When Ba6O5F (C2/m) (T/K = 300) is calculated with r2SCAN, the frequency below which heat is carried (50%) is 39 cm-1 and the frequency below which heat is carried (90%) is 103 cm-1.
When CuPdF4 (P21/c) (at 300 K) is calculated with r2SCAN+rVV10, the frequency below which heat is carried (50%) is 65 cm-1 and the frequency below which heat is carried (90%) is 227 cm-1.
We ran r2SCAN on C14 TaCo2 (P63/mmc) (at 600 K) and found that its frequency below which heat is carried (50%) is 65 cm-1 and its frequency below which heat is carried (90%) is 219 cm-1.
When ScRhF6 (R-3) (T/K = 600) is calculated with r2SCAN, the frequency below which heat is carried (50%) is 69 cm-1 and the frequency below which heat is carried (90%) is 288 cm-1.
We ran r2SCAN on Sm2SiO4Se (Pbcm) (T/K = 600) and found that its frequency below which heat is carried (50%) is 54 cm-1 and its frequency below which heat is carried (90%) is 331 cm-1.
When MgCr2SnSe6 (R3) (T/K = 600) is calculated with r2SCAN, the frequency below which heat is carried (50%) is 43 cm-1 and the frequency below which heat is carried (90%) is 104 cm-1.
We ran r2SCAN on boron subarsenide (B6As) (R-3m) (T/K = 600) and found that its frequency below which heat is carried (50%) is 126 cm-1 and its frequency below which heat is carried (90%) is 358 cm-1.
We ran r2SCAN on Cu2MnGeS4 (I-42m) (T/K = 300) and found that its frequency below which heat is carried (50%) is 42 cm-1 and its frequency below which heat is carried (90%) is 71 cm-1.
We ran r2SCAN+rVV10 on Cs3Sc2Cl9 (R-3c) (T/K = 300) and found that its frequency below which heat is carried (50%) is 29 cm-1 and its frequency below which heat is carried (90%) is 147 cm-1.
We ran r2SCAN on Zn2MoO4(SeO3) (P21) (at 300 K) and found that its frequency below which heat is carried (50%) is 36 cm-1 and its frequency below which heat is carried (90%) is 159 cm-1.
We ran r2SCAN on scandia (Sc2O3) (R-3c) (T/K = 600) and found that its frequency below which heat is carried (50%) is 101 cm-1 and its frequency below which heat is carried (90%) is 288 cm-1.
We ran r2SCAN on fluorite-type PtSn2 (Fm-3m) (at 600 K) and found that its frequency below which heat is carried (50%) is 50 cm-1 and its frequency below which heat is carried (90%) is 130 cm-1.
We ran r2SCAN+U on V2MoSiO6 (P1) (T/K = 600) and found that its frequency below which heat is carried (50%) is 91 cm-1 and its frequency below which heat is carried (90%) is 178 cm-1.
When ordered GeTe0.75Se0.25 (R3m) (T/K = 300) is calculated with r2SCAN+rVV10, the frequency below which heat is carried (50%) is 51 cm-1 and the frequency below which heat is carried (90%) is 116 cm-1.
When Y3O2(SeO3)2Cl (Pnma) (T/K = 300) is calculated with r2SCAN, the frequency below which heat is carried (50%) is 53 cm-1 and the frequency below which heat is carried (90%) is 196 cm-1.
We ran r2SCAN+rVV10 on Cu2MoSe4 (P-42m) (T/K = 600) and found that its frequency below which heat is carried (50%) is 41 cm-1 and its frequency below which heat is carried (90%) is 90 cm-1.
We ran r2SCAN on InSiO3 (P-31m) (at 300 K) and found that its frequency below which heat is carried (50%) is 56 cm-1 and its frequency below which heat is carried (90%) is 136 cm-1.
We ran r2SCAN on weberite-type calcium pyroantimonate (T/K = 300) and found that its frequency below which heat is carried (50%) is 69 cm-1 and its frequency below which heat is carried (90%) is 349 cm-1.
When ordered Sr0.5Ca0.5As (P-62m) (T/K = 600) is calculated with r2SCAN+rVV10, the frequency below which heat is carried (50%) is 47 cm-1 and the frequency below which heat is carried (90%) is 97 cm-1.
We ran r2SCAN+U on cobalt metaborate (CoB2O4) (C2/c) (T/K = 300) and found that its frequency below which heat is carried (50%) is 115 cm-1 and its frequency below which heat is carried (90%) is 495 cm-1.
When α-beryllium bromide (T/K = 600) is calculated with r2SCAN+rVV10, the frequency below which heat is carried (50%) is 82 cm-1 and the frequency below which heat is carried (90%) is 438 cm-1.
We ran r2SCAN+U on SnVO4 (I4_1md) (T/K = 300) and found that its frequency below which heat is carried (50%) is 86 cm-1 and its frequency below which heat is carried (90%) is 270 cm-1.
We ran r2SCAN on Ho6WO12 (R-3) (T/K = 600) and found that its frequency below which heat is carried (50%) is 53 cm-1 and its frequency below which heat is carried (90%) is 191 cm-1.
We ran r2SCAN on TiGeSi (C2/c) (T/K = 300) and found that its frequency below which heat is carried (50%) is 84 cm-1 and its frequency below which heat is carried (90%) is 236 cm-1.
When ZnCr2Te4 (Fd-3m) (T/K = 300) is calculated with r2SCAN+rVV10, the frequency below which heat is carried (50%) is 38 cm-1 and the frequency below which heat is carried (90%) is 79 cm-1.
We ran r2SCAN+rVV10 on Ba2MgBiAs (Cmc2_1) (T/K = 300) and found that its frequency below which heat is carried (50%) is 32 cm-1 and its frequency below which heat is carried (90%) is 81 cm-1.
When CaB2C6 (Fmm2) (T/K = 300) is calculated with r2SCAN, the frequency below which heat is carried (50%) is 455 cm-1 and the frequency below which heat is carried (90%) is 796 cm-1.
When ZnWN2 (P6_3/mmc) (T/K = 300) is calculated with r2SCAN, the frequency below which heat is carried (50%) is 145 cm-1 and the frequency below which heat is carried (90%) is 232 cm-1.
We ran r2SCAN on Sc4C3 (I-43d) (T/K = 600) and found that its frequency below which heat is carried (50%) is 115 cm-1 and its frequency below which heat is carried (90%) is 288 cm-1.
When post-titanite CaGe2O5 (T/K = 600) is calculated with r2SCAN, the frequency below which heat is carried (50%) is 81 cm-1 and the frequency below which heat is carried (90%) is 237 cm-1.
We ran r2SCAN on SrHfN2 (P4/nmm) (T/K = 600) and found that its frequency below which heat is carried (50%) is 80 cm-1 and its frequency below which heat is carried (90%) is 523 cm-1.
We ran r2SCAN on RhPSe (P2_13) (T/K = 600) and found that its frequency below which heat is carried (50%) is 93 cm-1 and its frequency below which heat is carried (90%) is 159 cm-1.